Calculated properties

| compound | space group | case | method | surface energy [J/m^2] |
|---|---|---|---|---|
| intermetallic Li2Pt | P6/mmm | (11-20) surface | DFT-PBE | 0.88 |
| erbium platinum silicide (ErPt2Si2) | I4/mmm | (101) surface | DFT-r2SCAN | 1.39 |